{"compound": "CuGaSnSe4", "space_group": "I-4", "method": "hybrid DFT (HSE06)", "computed minimum direct energy gap [eV]": 1.41, "computed SOC-corrected band gap [eV]": 1.31, "computed SOC-corrected minimum direct gap [eV]": 1.31, "measured": "CuGaSnSe4 (tetragonal): band gap 1.42 eV"}
{"compound": "Pd3CuAu4", "space_group": "C2/m", "method": "DFT (r2SCAN)", "formation energy from the elements [eV/atom]": -0.10}
{"compound": "TlLa5S8", "space_group": "I-4", "method": "hybrid DFT (HSE06)", "computed minimum direct energy gap [eV]": 2.55, "computed SOC-corrected band gap [eV]": 2.12, "computed SOC-corrected minimum direct gap [eV]": 2.52}
{"compound": "Sr2P2S6", "space_group": "P21/c", "method": "DFT (r2SCAN)", "average net Bader charge per Sr atom [e]": 1.59, "average net Bader charge per P atom [e]": 1.35, "average net Bader charge per S atom [e]": -0.98}